Y₄CPb₂ (I4/mmm) by r²SCAN => formation energy from the elements -0.8 eV per atom
Mg₂SnZnO₄ (P2/m), at 16 GPa by HSE => a-axis length 5.277 angstrom, b 2.992 angstrom, unit-cell parameter c 5.540 angstrom, density ρ 5.981 g/cm³, average distance from each atom to its closest neighbor 2.086 angstrom, minimum distance from Zn to its nearest neighbors 2.139 angstrom
Mn₂Hg₂STe₃ (R3m) by r²SCAN (remark: not the ground state) => net magnetic moment μ 1.2 μ_B/atom
Ca5Au4Mg (P4/mmm) by HSE => mean density of states in a window of roughly ±0.2 eV centred on EF 0.465 states/eV per atom